First-principles data

| formula | space group | case | theory | result |
|---|---|---|---|---|
| ordered Zn₀.₅Hg₀.₅Se | #8 | +2% uniaxial strain along [001] | MACE-MPA-0 (machine-learned potential) | lowest q = 0 optical phonon frequency ν_opt (minus sign if imaginary) 19.14 cm-1 |
| Sc4As3S | Cmmm | - | DFT-PBEsol | lowest q = 0 optical phonon frequency ν_opt (minus sign if imaginary) 112.9 cm-1; dimensionless electron–phonon coupling λel-ph 0.196; electron mean free path at room temperature 13.48 nm |
| CsTiO₆Cl | #149 | - | DFT-r2SCAN | lowest q = 0 optical phonon frequency ν_opt (minus sign if imaginary) 59.14 cm-1; relative permittivity εr (electronic contribution, averaged over directions) 3.610; mean long-wavelength refractive index 1.900 |
| magnesium cyanamide | #166 | +1.5% shear strain between [11-20] and [1-100] | DFT-PBEsol | lowest q = 0 optical phonon frequency ν_opt (minus sign if imaginary) 251.8 cm-1; relative permittivity εr (electronic contribution, averaged over directions) 3.420; mean long-wavelength refractive index 1.849 |
| orthorhombic magnesium silicon nitride | #33 | +1.2% uniaxial strain along [100] | DFT-PBEsol | lowest q = 0 optical phonon frequency ν_opt (minus sign if imaginary) 211.5 cm-1; relative permittivity εr (electronic contribution, averaged over directions) 4.422; mean long-wavelength refractive index 2.103 |
| SrO2 | Cmcm | - | GAM | lowest q = 0 optical phonon frequency ν_opt (minus sign if imaginary) 73.02 cm-1; relative permittivity εr (electronic contribution, averaged over directions) 2.775; mean long-wavelength refractive index 1.666 |
| CdSiN2 | I-42d | +1.2% biaxial strain in the (001) plane | DFT (LDA) | lowest q = 0 optical phonon frequency ν_opt (minus sign if imaginary) 124.8 cm-1; relative permittivity εr (electronic contribution, averaged over directions) 5.760; mean long-wavelength refractive index 2.400; refractive index difference ne − no -0.075 |
| V₄InZnC₂ | #187 | - | DFT-PBEsol | lowest q = 0 optical phonon frequency ν_opt (minus sign if imaginary) 79.60 cm-1; ab-plane electron-phonon resistivity at room temperature 27.71 uOhm cm; e-ph resistivity at room temperature (I ∥ c) 42.36 uOhm cm; dimensionless electron–phonon coupling λel-ph 0.213; electron mean free path at room temperature 7.586 nm |
| CaPdSn | P4/nmm | on the lattice of CaNiSn | SevenNet-l3i5 (machine-learned potential) | lowest q = 0 optical phonon frequency ν_opt (minus sign if imaginary) 36.00 cm-1 |
| TlPd₅As | #123 | on the lattice of CdPd5As | DFT-HSE06 | lowest q = 0 optical phonon frequency ν_opt (minus sign if imaginary) 81.84 cm-1 |
| TaNbCo3Ag | R3m | - | vdW-DF2 | lowest q = 0 optical phonon frequency ν_opt (minus sign if imaginary) -79.43 cm-1 |
| NbIrSn | #216 | - | PET-OMAD-S (machine-learned potential) | lowest q = 0 optical phonon frequency ν_opt (minus sign if imaginary) 190.1 cm-1; isotropic average of the lattice thermal conductivity tensor at room temperature 16.42 W/m·K; isotropic average of the lattice thermal conductivity tensor at room temperature in the absence of isotopic disorder 16.73 W/m·K |
| Pd₃Ge | #221 | on the lattice of Pd3Sn | DFT-r2SCAN | lowest q = 0 optical phonon frequency ν_opt (minus sign if imaginary) -62.44 cm-1 |
| In₅AlAs₃P₃ | #156 | - | DFT-r2SCAN | lowest q = 0 optical phonon frequency ν_opt (minus sign if imaginary) 32.42 cm-1 |
| Al4Se3S2 | C2/m | - | DFT-PBEsol | lowest q = 0 optical phonon frequency ν_opt (minus sign if imaginary) 96.20 cm-1 |
| NiGeO3 | R-3 | - | rigid-ion Morse (force field) | lowest q = 0 optical phonon frequency ν_opt (minus sign if imaginary) 169.2 cm-1 |
| SnGe7 | R3 | - | DFT-PBEsol | lowest q = 0 optical phonon frequency ν_opt (minus sign if imaginary) 50.90 cm-1 |
| Sb2SnSe5 | P1 | -2.4% biaxial strain in the (001) plane, other dimensions held | SevenNet-l3i5+D3(BJ) (machine-learned potential) | lowest q = 0 optical phonon frequency ν_opt (minus sign if imaginary) 24.38 cm-1 |
| Rb2La2SSe3 | P3m1 | - | DFT-r2SCAN | lowest q = 0 optical phonon frequency ν_opt (minus sign if imaginary) 32.59 cm-1; relative permittivity εr (electronic contribution, averaged over directions) 4.627; mean long-wavelength refractive index 2.151; refractive index difference ne − no -0.252 |
| Nb4Rh4Sn3Sb | P-43m | -0.5% biaxial strain in the (111) plane | PET-OMat-S (machine-learned potential) | lowest q = 0 optical phonon frequency ν_opt (minus sign if imaginary) 93.92 cm-1 |
| Zr2N2S | I4/mmm | - | WC | lowest q = 0 optical phonon frequency ν_opt (minus sign if imaginary) -42.93 cm-1 |
| RuP4 | C2221 | - | DFT-r2SCAN | lowest q = 0 optical phonon frequency ν_opt (minus sign if imaginary) 147.0 cm-1 |
| SrCuZnGa₂ | #119 | - | PET-OMAD-S (machine-learned potential) | lowest q = 0 optical phonon frequency ν_opt (minus sign if imaginary) 47.75 cm-1 |
| YHfZn₂ | #123 | - | SevenNet-0 (machine-learned potential) | lowest q = 0 optical phonon frequency ν_opt (minus sign if imaginary) 84.18 cm-1 |